DFT results

At the rMS-RPBEl level, LiCd2InSe2S2 in Fmm2 shows a conduction-band effective mass of 0.20 m_e. According to r2SCAN+D3(BJ), NaAgGa2S4 in I-42m has a conduction-band effective mass of 0.23 m_e. According to r2SCAN, SnHfF6 in Fm-3m has a conduction-band effective mass of 0.81 m_e. According to HLE17, Ca3Mg2Cu2As4 in P-3m1 has a conduction-band effective mass of 0.44 m_e. According to rVV10, BaSe2O6 in R3 has a conduction-band effective mass of 1.49 m_e. At the MS0 level, Sr2Bi2O2Te3 in C2/m (remark: doubtful) shows a conduction-band effective mass of 0.34 m_e. At the optB88-vdW level, LiZn2ScSe4 in I-42m shows a conduction-band effective mass of 0.30 m_e. According to r2SCAN, ScAuF4 in P4/mmm has a conduction-band effective mass of 0.63 m_e.